Computed values

When a substitutional Os impurity at the Hf site in m-HfO2 (charge -3, spin 1/2, about C1 symmetry, nucleus: O with 1 Os at 1.97 Å and 2 Hf at 1.98 to 2.10 Å, 1.97 Å from the atom with the most spin) is calculated with hybrid DFT (HSE06) (remark: this charge is never the stable one), the ¹⁷O A_iso is -3.02 MHz, the uniaxial hyperfine constant b of the oxygen-17 nucleus (A∥ = a + 2b) is -10.3 MHz, the ¹⁷O nuclear quadrupole coupling e²Qq/h is -2.29 MHz, the quadrupole asymmetry parameter is 0.48, the site spin magnetisation (Voronoi-cell integration) is 0.071 electrons and the s-projected spin magnetization within the atom's PAW sphere is 0.001 electrons.